B2GP-PLYP-D3(BJ)//ωB97X-D3(BJ) predicts that the FeOF⁻ + F dissociation channel of electron attachment to an isolated FeOF<sub>2</sub> molecule (remark: not checked against measurements; the double hybrid and the other functionals disagree; spin-contaminated; an electronic state is unsure) has a thermochemical onset at 0 K of -0.12 eV.
rev-vdW-DF2 predicts that an adlayer of IrCp on Ir(211) (1.09 nm² cell) (remark: not checked against measurements) has an average formation energy per adsorbate at a coverage of 0.9 nm⁻², relative to bulk Ir and gas-phase CH<sub>4</sub> and H<sub>2</sub> of 3.78 eV, an average formation energy per adsorbate at a coverage of 1.8 nm⁻², relative to bulk Ir and gas-phase CH<sub>4</sub> and H<sub>2</sub> of 3.86 eV, an average formation energy per adsorbate at a coverage of 2.7 nm⁻², relative to bulk Ir and gas-phase CH<sub>4</sub> and H<sub>2</sub> of 4.07 eV and an average formation energy per adsorbate at a coverage of 3.7 nm⁻², relative to bulk Ir and gas-phase CH<sub>4</sub> and H<sub>2</sub> of 4.62 eV.
r2SCAN+rVV10 gives polar orthorhombic Hf<sub>0.5</sub>Zr<sub>0.5</sub>O<sub>2</sub> (space group 29) with cation-site Eu at 6.25% and compensating O vacancies on 1.56% of the O sublattice (stress-free, Hf<sub>15</sub>Zr<sub>15</sub>Eu<sub>2</sub>O<sub>63</sub> SQS supercell, one configuration) (remark: not checked against measurements) a lattice constant a of 5.271 angstrom, a b-axis length of 5.059 angstrom and a cell length c of 5.096 angstrom.
PBEsol (partly with r2SCAN force constants) + T-matrix and Boltzmann transport predicts that zinc-site beryllium (Be<sub>Zn</sub>) in ZnO (charge state 0, orientational average) (remark: the same calculation in r2SCAN missed its lab check) has a k<sub>L</sub> (300 K, defect conc. 1e17 cm⁻³) of 46.4 W/m-K, a phonon thermal conductivity at 300 K and a defect density of 1 × 10¹⁸ cm⁻³ of 46.3 W/m-K, a phononic thermal conductivity at 300 K with 1 × 10¹⁹ defects per cubic centimetre of 45.2 W/m-K, a lattice thermal conductivity (LTC) with 1 × 10^20 defects/cm^3 at T = 300 K of 37.6 W/m-K and a 300 K lattice thermal conductivity at a defect density of 1E21 cm-3 of 17.9 W/m-K.